First-principles data

FeNiSi2O6 in R-3 by DFT (PBE) → net spin moment 0.60 Bohr magnetons per atom
CaO₆Ru₂Sr in I4̄2m, #121, +1.5% uniaxial strain along [100] by DFT (PBE) → net spin moment 0.38 Bohr magnetons per atom
HfO₄V in P2₁/c, #14 by DFT (PBE) → net spin moment 0.17 Bohr magnetons per atom
rhodochrosite (manganese carbonate) in R3̄c, #167, -0.5% uniaxial strain along [11-20] by PBE+U → net spin moment 0.00 Bohr magnetons per atom
vanadium dioxide in P3₁21, #152 by DFT (PBE) → net spin moment 0.33 Bohr magnetons per atom
Ag₃Co₂CuSn₂ in Amm2, #38, -1.5% uniaxial strain along [100] by DFT (PBEsol) → net spin moment 0.29 Bohr magnetons per atom
Cu6FeGeS8 in F-43m, at 5 GPa by DFT (PBEsol) → net spin moment 0.15 Bohr magnetons per atom
FePtNi2 in Pmmm, +1.6% biaxial strain in the (001) plane by WC → net spin moment 1.09 Bohr magnetons per atom
Nb₃Se₈V in P3m1, #156 by HSE06 hybrid DFT → net spin moment 0.33 Bohr magnetons per atom
SeTe₂V₃ in P6̄m2, #187 by WC → net spin moment 0.88 Bohr magnetons per atom
Pd3Fe in R-3m, on the lattice of Ni3Fe by DFT (PBEsol) → net spin moment 0.76 Bohr magnetons per atom [expt.: unstrained Pd3Fe (Cu3Au type, Pm-3m): saturation moment per atom 1.09 μB (0 K, ordered state)]
Ni in Fm-3m by WC → net spin moment 0.65 Bohr magnetons per atom [expt.: saturation moment per atom 0.6 μB (bulk value)]
Au₂MnO₄Si in Pc, #7 by r2SCAN meta-GGA → net spin moment 0.62 Bohr magnetons per atom
FeMoSi₂ in P2₁, #4 by DFT (PBEsol) → net spin moment 0.07 Bohr magnetons per atom
Co₃MgNi₃Sn₆ in Cmm2, #35, +1.6% biaxial strain in the (001) plane, other dimensions held by DFT (PBE) → net spin moment 0.11 Bohr magnetons per atom
V2WMoTe8 in P3m1 by revTPSS → net spin moment 0.15 Bohr magnetons per atom